Computed values

SevenNet-0 (machine-learned potential) gives Ag5Mg [C2/m, no. 12] a bulk modulus of 82 GPa.

DFT (PBEsol) gives PbZrO3 [R-3] a bulk modulus of 42 GPa. As measured, PbZrO3 (orthorhombic perovskite, Pbam) has a bulk modulus of 154 GPa.

PET-MAD-S 1.6+D3(BJ) (machine-learned potential) gives Fr2ZrH6 [P-3m1] a bulk modulus of 15 GPa.

SevenNet-l3i5 (machine-learned potential) gives Al5NiIrRu3 [P4mm, no. 99] a bulk modulus of 201 GPa.

r2SCAN+D3(BJ) gives MgSr2I6 [C2/m, no. 12] a bulk modulus of 12 GPa.

r2SCAN meta-GGA gives SrScAgTe3 [Cmcm] a bulk modulus of 41 GPa.

MACE-MPA-0 (machine-learned potential) gives Pb3Te4 [C2/m, no. 12] a bulk modulus of 27 GPa.

MACE-MPA-0 (machine-learned potential) predicts that InTaF3 [Pm-3m, no. 221] has a bulk modulus of 107 GPa.

HSE06 hybrid DFT gives AlCoRuW [Pmmm, no. 47] a bulk modulus of 240 GPa.

PET-OMat-S (machine-learned potential) gives Ni3Ca2As [R-3m, no. 166] a bulk modulus of 84 GPa.

DFT-LDA gives SnTe3 [P4/nmm, no. 129] (relaxed from P4/nmm) a bulk modulus of 54 GPa.

r2SCAN meta-GGA gives Si3Sb4 [P-43m, no. 215] a bulk modulus of 47 GPa.